[MACE-MPA-0+D3(BJ) (machine-learned potential)] Pb2Lu2ZnW2O12 in R-3: bulk elastic modulus = 123 GPa
[SevenNet-l3i5 (machine-learned potential)] CsAcSe2 in P63/mmc: bulk elastic modulus = 25 GPa